crystal & space group & theory & formation energy [eV/atom] \\
\hline
Bi(BF$_4$)F$_2$ & P4/nmm, no. 129 & r2SCAN meta-GGA & -2.80 \\
Mg$_4$OTe$_3$ & P-43m, no. 215 & DFT (PBE) & -1.14 \\
Zn$_2$InGaTe$_4$ & Ama2, no. 40 & r2SCAN+rVV10 & -0.36 \\
CsCoCl4 & C2/c & r2SCAN+rVV10 & -1.36 \\
Ba3Ru4As4 & I-43m & DFT (PBE) & -0.55 \\
Ta$_5$As$_3$Te$_4$ & R3m, no. 160 & r2SCAN+rVV10 & -0.51 \\
Co$_5$Se$_4$I$_2$ & P-3m1, no. 164 & r2SCAN+rVV10 & -0.21 \\
BaBr$_6$ & I4/mcm, no. 140 & r2SCAN meta-GGA & -1.05 \\